Simulation summary

With hybrid DFT (HSE06), we obtain for Be on B's site next to a vacancy of N in BN (F-43m) (charge +1, spin 1/2, about C3v symmetry, nucleus: N with 4 B at 1.49 to 1.61 Å, 1.49 Å from the atom with the most spin, mean of 3 alike) a ¹⁴N principal hyperfine coupling constant (smallest in magnitude) of -1.03 MHz, a ¹⁴N HFC principal value Aii (second largest in magnitude) of -1.20 MHz, a ¹⁴N hyperfine A-tensor eigenvalue with the largest absolute value of 2.38 MHz and a core spin-polarisation contribution to the ¹⁴N Fermi contact term of -0.73 MHz.
With hybrid DFT (HSE06), we obtain for a Ga dopant on an Al site complexed with the Al vacancy in w-AlN (charge -1, spin 1, about C1 symmetry, nucleus: N with 3 Al at 1.80 to 1.82 Å, 3.45 Å from the atom with the most spin) a ¹⁴N principal hyperfine coupling constant (smallest in magnitude) of 0.97 MHz, a ¹⁴N HFC principal value Aii (second largest in magnitude) of 1.36 MHz, a ¹⁴N hyperfine A-tensor eigenvalue with the largest absolute value of 7.89 MHz and a core spin-polarisation contribution to the ¹⁴N Fermi contact term of -2.32 MHz.
With hybrid DFT (HSE06), we obtain for S on N's site next to a vacancy of Ga in wurtzite GaN (P63mc) (charge +1, spin 3/2, about C3v symmetry, nucleus: N with 4 Ga at 1.94 to 1.96 Å, 2.98 Å from the atom with the most spin, mean of 6 alike) (remark: the ground state is unsure) a ¹⁴N principal hyperfine coupling constant (smallest in magnitude) of 0.66 MHz, a ¹⁴N HFC principal value Aii (second largest in magnitude) of 0.66 MHz, a ¹⁴N hyperfine A-tensor eigenvalue with the largest absolute value of 2.75 MHz and a core spin-polarisation contribution to the ¹⁴N Fermi contact term of -0.65 MHz.